First-principles data

At the PBEsol ΔSCF on r²SCAN+rVV10 geometries level, a surface N atom (bonded to H and Si, and to Hf of the adsorbate; accepting an H bond from N; 0.1 Å above the adsorbate-free surface's top heavy atom) beside the adsorbed product of the step N-H* + Hf(OtBu)4 → N-Hf(OtBu)3* + tBuOH on β-Si3N4(0001) slab terminated by 6.0 NH2 and 6.0 NH per square nanometer of surface (adsorbed at an areal density of 0.67/nm²) (remark: its lab check passed, but had no case like this; the product may have lower forms) shows a N 1s binding energy (referenced to the vacuum level of the adsorbate-free surface, calibrated to one measured line) of 400.59 eV and a ΔE_B(N 1s) relative to the substrate line of 0.03 eV.

According to HSE06 ΔSCF on r²SCAN+rVV10 geometries, an N atom (in C16H41HfN4; bonded to H, 2 C and Hf; donating an H bond to O) of reacted Hf(NEt2)4 (turned into C16H41HfN4 (with H from the slab, on O)) on amorphous SiO2 surface with OH at an areal density of 4.1 nm⁻² (adsorbed at an areal density of 0.34/nm²) (remark: its lab check passed, but had no case like this; one small patch, and a learned potential made the glass; the surface is metastable, as it has a lower form; other products may be lower) has a N 1s binding energy (referenced to the vacuum level of the adsorbate-free surface, calibrated to one measured line) of 405.26 eV.